We ran r2SCAN on Sc5Au2Sb in I4/mcm and found that its bulk elastic modulus is 81 GPa.
When Yb3Zn11 in Immm is calculated with r2SCAN, the bulk elastic modulus is 73 GPa.
We ran r2SCAN on Pt6AgSn in P4/mmm and found that its bulk elastic modulus is 220 GPa.
We ran r2SCAN on Zr2PTe in R3m and found that its bulk elastic modulus is 108 GPa.
We ran r2SCAN+rVV10 on InSbSeS2 in P21/m and found that its bulk elastic modulus is 22 GPa.
We ran r2SCAN on SrCa2Ge4 in Immm and found that its bulk elastic modulus is 48 GPa.
We ran r2SCAN+rVV10 on AuSbTe in C2/c and found that its bulk elastic modulus is 38 GPa.
When Sr2Co2Ge2N in C2/m is calculated with r2SCAN, the bulk elastic modulus is 62 GPa.
We ran r2SCAN on La8Co3 in R-3 and found that its bulk elastic modulus is 26 GPa.
We ran r2SCAN+rVV10 on Sr6NiIr in C2/m and found that its bulk elastic modulus is 18 GPa.
We ran r2SCAN on VRuRh2 in P4/mmm and found that its bulk elastic modulus is 288 GPa.
We ran r2SCAN on SrCaAu2Zn2 in P-3m1 and found that its bulk elastic modulus is 55 GPa.
We ran r2SCAN on Ca7Mg3 in C2/m and found that its bulk elastic modulus is 21 GPa.
Experiment gives Ag3Co(CN)6 (P-31m) a bulk modulus of 6.5 GPa. We ran r2SCAN on silver cobalticyanide (Ag3Co(CN)6) in P-31m and found that its bulk elastic modulus is 25 GPa.
When Ba2CaRhO6 in Fm-3m is calculated with r2SCAN, the bulk elastic modulus is 119 GPa.
We ran r2SCAN+rVV10 on Rb2Ce2S5 in Cmce and found that its bulk elastic modulus is 46 GPa.